## clean Si(111)-2×2 with adatoms, band of the antisymmetric B-H stretch of BH3 bonded to Si (2 modes per cell) at the reacting site after the step B2H6(g) → BH3* + BH3(g) (at an adatom and the nearest rest atom (bare Si and bare Si)), 1.5 nm² per periodic cell
rev-vdW-DF2 results
remark: the product may have lower forms
intensity-weighted band centre (harmonic): 2384 1/cm

## N_O defect in a-In-Ga-Zn-O with a cation ratio of In:Ga:Zn = 2:1:1, O site with O–In bonds of 2.02, 2.06 and 2.12 Å before defect formation, ε_F at the CBM, μ = ½E(N2) and ½E(O2)
HSE06 (relaxed in HSE06) results
remark: a learned potential made the glass; not checked against measurements, and a related check on crystals missed; one site in one model
formation energy at charge +1: 5.18 eV
formation energy at charge 0: 4.82 eV
formation energy at charge -1: 4.15 eV

## a free-standing (011) film of 8 cation layers cut from polar orthorhombic (Pca21) HfO2, polar axis c, with 3 H2O taken up on each face and 1 × (H⁺ taken off on the positive face and H⁺ added on the negative face) per 37 Å² cell
r²SCAN+rVV10 results
remark: not checked against measurements
vertical distance from cation layer 1 to cation layer 2, counted from the surface with positive bound charge: 1.666 Å
vertical distance from cation layer 2 to cation layer 3, counted from the surface with positive bound charge: 1.828 Å
vertical distance from cation layer 3 to cation layer 4, counted from the surface with positive bound charge: 1.758 Å
vertical distance from cation layer 4 to cation layer 5, counted from the surface with positive bound charge: 1.786 Å
vertical distance from cation layer 5 to cation layer 6, counted from the surface with positive bound charge: 1.769 Å
vertical distance from cation layer 6 to cation layer 7, counted from the surface with positive bound charge: 1.801 Å

## isolated neutral Cl–Rb diatomic system, lowest state found, referenced to the free atoms
scalar-relativistic LDA results
remark: not checked against measurements
interaction energy at a separation of 0.2 Å: 11491.1 eV
interaction energy at a separation of 0.25 Å: 7032.1 eV
interaction energy at a separation of 0.3 Å: 4580.5 eV
interaction energy at a separation of 0.35 Å: 3159.1 eV
interaction energy at a separation of 0.4 Å: 2280.4 eV
interaction energy at a separation of 0.45 Å: 1666.9 eV

## aqueous [Sb(C2H3O2)(OH)2(H2O)] complex, square pyramidal, singlet, ligand bound by 2 carboxyl O; ligand, in any protonation state: acetate
ωB97M-V/SMD//B3LYP-D4 with 12 explicit outer waters results
total charge on the outer waters from IAO population analysis: -0.15 e

## low-density a-InGaZnO4 (ρ = 5.53 g/cm³), In atom (bonded to 5 O; 3.18 Å from the defect) at interstitial H (charge -1; as H on metal; nearest metals In at 1.9 Å, In at 2.3 Å, Ga at 3.2 Å, In at 3.2 Å and In at 3.3 Å)
HSE06 on r²SCAN geometries results
remark: such values missed their lab check, which had only other elements; a learned potential made the glass; usually not the lowest form at this charge
¹¹⁵In nuclear quadrupole coupling constant (C_Q): -136 MHz

## Si vacancy near the interface of HfO2/SiO2 on Si0.75Ge0.25(001) strained to Si, 1.7 Å into the Si0.75Ge0.25 from interface 1, the upper (001) face of Si0.75Ge0.25 against SiO2, at a site bonded to 1 Ge + 3 Si
HISS results
remark: one site in one model; one charge is only metastable; a nearby site is lower; a lower state of another sort isn't counted; includes a wider rearrangement of the stack; the same calculation in HSE06 missed its lab check
+1/0 trap level above the Si0.75Ge0.25 valence band edge: -0.12 eV

## amorphous mixed oxide of indium, gallium and zinc in the atomic proportions 5:1:3, H atom (neighbours Ga at 1.68 Å (which has 3 O), In at 2.13 Å (5 O); nearest O at 2.74 and 2.75 Å) at an O vacancy holding one H (charge 0; as H on metal; the missing O was bonded to 2 In, 1 Ga and 1 Zn; nearest metals Ga at 2.0 Å, In at 2.1 Å, In at 2.2 Å, Zn at 2.4 Å and In at 3.4 Å)
LAK on r²SCAN geometries results
remark: not checked against measurements; a learned potential made the glass; this form is never the stable one in HSE06
Fermi contact term of the ¹H hyperfine interaction: 79.9 MHz
¹H hyperfine interaction along the principal axis of weakest coupling: 73.9 MHz
A_mid(¹H) (hyperfine principal value of intermediate magnitude): 76.1 MHz
¹H hyperfine interaction along the principal axis of strongest coupling: 89.6 MHz

## CH(a) + O(a) → OH(a) + C(a) step at the iridium (111) surface
RPBE//rev-vdW-DF2 results
remark: not checked against measurements
reaction energy relative to isolated adsorbed species, without coadsorbate interactions: 0.74 eV

## amorphous In-Ga oxide (In:Ga = 1:5), O atom (bonded to 1 In and 2 Ga; 1.69 Å from the defect) at interstitial H (charge +1; as a hydroxyl; nearest metals Ga at 2.4 Å, Ga at 2.5 Å, In at 2.5 Å, Ga at 2.8 Å and Ga at 2.9 Å)
r2SCAN results
remark: not checked against measurements; a learned potential made the glass; without the cell's charged background, about 0.2 eV higher per unit of positive charge; with the core hole its sign may differ
initial-state O 1s core-level binding energy shift relative to the O average in the defect-free film: 0.48 eV
initial-state O 1s core-level binding energy shift relative to the same atom in the defect-free structure: 0.36 eV

## amorphous mixed oxide of indium, gallium and zinc in the atomic proportions 1:4:1, O atom (bonded to 2 Ga and 2 Zn; 3.36 Å from the defect) at interstitial H (charge -1; as H on metal; nearest metals In at 1.9 Å, In at 2.0 Å, Zn at 2.8 Å, In at 2.9 Å and Ga at 3.2 Å)
r2SCAN results
remark: not checked against measurements; a learned potential made the glass; usually not the lowest form at this charge; without the cell's charged background, about 0.2 eV higher per unit of positive charge; with the core hole its sign may differ
initial-state O 1s core-level binding energy shift relative to the O average in the defect-free film: 0.28 eV
initial-state O 1s core-level binding energy shift relative to the same atom in the defect-free structure: -0.35 eV

## reaction MoOCl4(g) → Mo(s) + 2 Cl2(g) + 1/2 O2(g)
RPBE//rev-vdW-DF2 results
remark: this method missed its lab check, putting depositions too far uphill
ΔE_elec of reaction: 6.66 eV
free energy of reaction, ΔG_r, at 200 °C and a partial pressure of 1 bar for each gas: 5.67 eV
free energy of reaction, ΔG_r, at 300 °C and a partial pressure of 1 bar for each gas: 5.48 eV
free energy of reaction, ΔG_r, at 400 °C and a partial pressure of 1 bar for each gas: 5.29 eV

## bare TiN(100), ordered monolayer of the thiol C4H10S (R-SH → RS* + ½ H2, R = butyl), 3.2 molecules per nm², 2 per cell
optB88-vdW on rev-vdW-DF2 geometries results
remark: not checked against measurements
monolayer formation energy per molecule from the uncoated substrate and the vapor (negative values favorable): -1.66 eV

## adlayer of hfac on Cu(111), 1.41 nm² cell, hfac: hexafluoroacetylacetonate
rev-vdW-DF2 results
remark: not checked against measurements; a forced packing, past saturation
integral formation energy per adsorbate at 4.3 nm⁻² coverage, vs. H2O(g), CH4(g), HF(g) and H2(g): 10.21 eV

## α-cristobalite SiO2(101) surface with 4.9 single silanol groups per nm², band of the rock of CH3 bonded to C (mixed with the C-C stretch of CH3 bonded to C; the 3rd highest in wavenumber of 4 such; 6 modes per cell) at the reacting site after the step O-H* + Mo(NtBu)2(NMe2)2 → O-Mo(NtBu)2(NMe2)* + HNMe2, 1.6 nm² per periodic cell
r²SCAN+rVV10 results
remark: not checked against measurements; the product may have lower forms
infrared intensity I_⊥ (per cell, field perpendicular to the surface plane): 1.1 km/mol

## gas-phase dissociative electron attachment e⁻ + MoCpCl(CO)2 → MoCpCl(CO)⁻ + CO
B2GP-PLYP-D3(BJ)//ωB97X-D3(BJ) results
remark: not checked against measurements; a ground state's spin is unsure
thermochemical threshold at 0 K: 0.05 eV